DFT results

[MACE-MPA-0 (machine-learned potential)] Au3 Hf5 (space group P4/mmm): heat of formation = -0.43 eV atom⁻¹
[rVV10] Mo2 Se4 Sn1 Te2 (space group Cm): heat of formation = -0.23 eV atom⁻¹
[PET-MAD-S 1.6 (machine-learned potential)] RbCaSbCl6 (space group P312): heat of formation = -1.89 eV atom⁻¹
[PBEsol] Ti5Ni4Pt (space group P4/mmm): heat of formation = -0.47 eV atom⁻¹
[PBEsol] NiAs-type VS (space group P6₃/mmc): heat of formation = -1.06 eV atom⁻¹; vs observed: formation enthalpy -188 kJ/mol (B8, 298 K)
[RPA@r2SCAN] Ga5AlN4P2 (space group R3): heat of formation = -0.49 eV atom⁻¹
[PET-MAD-S 1.6 (machine-learned potential)] Ge2 Hf1 Nb3 Si2 (space group Pm): heat of formation = -0.57 eV atom⁻¹
[HSE06] C1 Hf3 N3 Nb1 (space group Amm2): heat of formation = -1.47 eV atom⁻¹
[PBEsol] C2 Si1 Ti1 (space group R3m): heat of formation = -0.14 eV atom⁻¹
[PET-OMat-S (machine-learned potential)] Cr1 Na1 Te2 (space group P-3m1): heat of formation = -0.53 eV atom⁻¹
[PBEsol] cubic double perovskite Sr₂WCdO₆ (space group Fm-3m): heat of formation = -2.38 eV atom⁻¹
[MACE-MPA-0 (machine-learned potential)] Dy6Al2O (space group Fm-3m): heat of formation = -0.83 eV atom⁻¹